1. SrGeTeO$_6$ (#149), antimony atom occupying a tellurium lattice site: DFT-HSE06 (remark: further charges may be stable) (0/+) level relative to the valence band maximum 0.48 eV, (0/+) level's depth below the conduction band minimum 4.65 eV, (−/0) level relative to the valence band maximum 1.23 eV, (−/0) level's depth below the conduction band minimum 3.90 eV